r2SCAN+rVV10 run on t-ZrO2 (110) slab in vacuum (P42/nmc, 6 cation layers), indexed with a = 3.6 Å, b = 3.6 Å, c = 5.2 Å, 1 × (O → NH) per 26 Å² on each surface (remark: not checked against measurements; it may have no barrier to the lower form; only metastable) finished: surface formation energy (mean of both faces, relative to the crystal and free NH3 and H2O at 0 K) = 2.72 J/m^2, excess energy over the bulk monoclinic (P21/c) polymorph and free NH3 and H2O molecules at 0 K = 809.8 meV per cation, formation energy per NH replacing one O of the pristine slab, using NH3 and producing H2O (negative if favorable) = 0.965 eV, E − E_min (E_min: lowest energy found for this film) = 97 meV per cation
one-shot HSE06 on r2SCAN+rVV10 orbitals and geometries run on free-standing (101) slab of polar orthorhombic (Pca21) HfO2 with 8 cation layers, biaxially strained by -1.5%, positive and negative faces capped with OH⁻ and H⁺ respectively, 1 of each per 35 Å² cell, polar axis [001] (remark: not checked against measurements) finished: surface formation energy (mean of both faces, relative to the equally strained crystal and free H2O at 0 K) = 1.20 J/m^2, energy relative to the bulk monoclinic (P21/c) phase without strain and free H2O at 0 K = 425.1 meV per cation, bulk energy difference ΔE (equally strained parent crystal minus unstrained monoclinic P21/c) = 94.5 meV per cation
HSE06 on r2SCAN+rVV10 geometries run on free-standing (101) slab of polar orthorhombic (Pca21) Hf0.5Zr0.5O2 with 8 cation layers, polar axis c, Hf and Zr in alternate planes, at -3% biaxial strain, with 1 × (OH⁻ added on the positive face and H⁺ added on the negative face) per 35 Å² cell (remark: not checked against measurements) finished: surface formation energy (mean of both faces, relative to the equally strained crystal and free H2O at 0 K) = 1.07 J/m^2, energy relative to the bulk monoclinic (P21/c) phase without strain and free H2O at 0 K = 433.9 meV per cation, bulk energy difference ΔE (equally strained parent crystal minus unstrained monoclinic P21/c) = 144.8 meV per cation